First-principles data

The band of the antisymmetric Si-Cl stretch of Cl bonded to Si (one mode per cell) at the reacting site after the step SiH2Cl2(g) → SiHCl2* + H* (at the two atoms of one dimer (bare Si and bare Si)) on clean Si0.5Ge0.5(001)-2×1 (2.5 nm² surface cell) was studied in r2SCAN+rVV10 (remark: not checked against measurements; this method's intensities are noisy on Si and Ge, and weak ones by twofold or more; the product may have lower forms), where its infrared intensity (per cell, field normal to the surface) equals 2.1 km/mol.

The band of the O-H stretch of hydrogen-bonded OH bonded to two Hf (one mode per cell) at the reacting site before the step OH* + aniline → NHPh* + H2O on hydroxylated m-HfO2(-111) with 2.3 terminal and 2.3 bridging OH groups per nm² (1.3 nm² surface cell) was studied in rev-vdW-DF2 (remark: not checked against measurements), where its infrared intensity (per cell, field normal to the surface) equals 38 km/mol.

The band of the antisymmetric deformation of CH3 bonded to C (mixed with the scissor of CH2 bonded to two C; 2 modes per cell) at the reacting site after the step O-H* + Si(nPr)Cl3 → O-Si(nPr)Cl2* + HCl on α-cristobalite SiO2(101) slab bearing 4.9 single silanols (≡Si-OH) per square nanometer of surface (1.6 nm² surface cell) was studied in r2SCAN+rVV10 (remark: not checked against measurements; the product may have lower forms), where its infrared intensity (per cell, field normal to the surface) equals 6.3 km/mol.

Within r2SCAN+rVV10, the band of the rock of AsH2 bonded to Ge (one mode per cell) at the reacting site after the step AsH3(g) → AsH2* + H* (at neighbouring atoms of two dimers in one row (bare Ge and bare Ge)) on clean Si(001)-2×1 (2.4 nm² cell) (remark: not checked against measurements; this method's intensities are noisy on Si and Ge, and weak ones by twofold or more; the product may have lower forms) is found to have an infrared intensity (per cell, field normal to the surface) of 1.2 km/mol.

Within DFT (PBEsol), the band of the antisymmetric C-H stretch of CH3 bonded to Si (6 modes per cell) at the reacting site after the step O-H* + SiMe3Cl → O-SiMe3* + HCl on hydroxylated α-Al2O3(0001) surface with 15.3 bridging OH groups per nm² (1.4 nm² surface cell) (remark: not checked against measurements; the product may have lower forms) is found to have an infrared intensity (per cell, field normal to the surface) of 16 km/mol.

Within r2SCAN+rVV10, the band of the rock of NH2 bonded to Si (5 modes per cell) at the reacting site before the step N-H* + Hf(NMe2)4 → N-Hf(NMe2)3* + HNMe2 on NH2/NH-terminated β-Si3N4(0001) (6.0 NH2 nm⁻², 6.0 NH nm⁻²) (1.5 nm² surface cell) (remark: not checked against measurements) is found to have an infrared intensity (per cell, field normal to the surface) of 7.3 km/mol.

Within DFT (PBEsol), the band of the rock of NH2 bonded to Al (2 modes per cell) at the reacting site before the step N-H* + SiMe3(NMe2) → N-SiMe3* + HNMe2 on NH2/H-terminated AlN(10-10) (one NH2 on each surface Al, one H on each surface N) (0.9 nm² surface cell) (remark: not checked against measurements; less sure, as it couples to atoms that were held) is found to have an infrared intensity (per cell, field normal to the surface) of 0.9 km/mol.

The band of the Ge-H stretch of GeH bonded to four Ge (one mode per cell) at the reacting site after the step GeH3* → GeH* + H2(g) (at two bonded surface atoms (Ge-GeH3 and Ge-H)) on otherwise hydrogen-covered germanium (110) face (1.4 nm² surface cell) was studied in DFT (PBEsol) (remark: not checked against measurements; the product may have lower forms), where its infrared intensity (per cell, field normal to the surface) equals 4.6 km/mol.